Crystal	Space group	Functional	Result
AcBrCl2	Pm	r2SCAN+rVV10	elastic constant (C46) 0.4 GPa
Sr6CdSn(BO3)6	R-3	r2SCAN	elastic constant (C11) 125 GPa; elastic constant (C12) 44.1 GPa; elastic constant (C13) 66.5 GPa; elastic constant (C33) 190 GPa; elastic constant (C44) 47.8 GPa; elastic constant (C14) -0.4 GPa
Ge2 Ir1 Mg4 Ru1	P6̄m2	r2SCAN	elastic constant (C11) 220 GPa; elastic constant (C12) 110 GPa; elastic constant (C13) 54.7 GPa; elastic constant (C33) 119 GPa; elastic constant (C44) 58.6 GPa
Cu4 Gd3 Ge4	Immm	r2SCAN	elastic constant (C11) 199 GPa; elastic constant (C12) 71.5 GPa; elastic constant (C13) 52.5 GPa; elastic constant (C22) 180 GPa; elastic constant (C23) 49.4 GPa; elastic constant (C33) 207 GPa